First-principles data

HSE06+D3(BJ) predicts that vanadium at the Nb position in 2H-NbS2 (1 in 8) (remark: doubtful: it includes the strain energy of another functional's geometry) has an energy of substitution of -0.4 eV.

r²SCAN+D3(BJ) gives Bi3SbSeTe5 [No. 160] a unit-cell edge length a of 4.322 Å and a c lattice constant of 61.78 Å.